Simulation summary

The neutral point defect V_{O} (site 1 of 4) in Lu2TaNbO8 in P2, no. 3 (24-atom cell) was studied in HSE06@PBE, where its calculated maximum gap around the Fermi energy equals 3.131 eV and its calculated E_LUMO − E_HOMO equals 1.976 eV.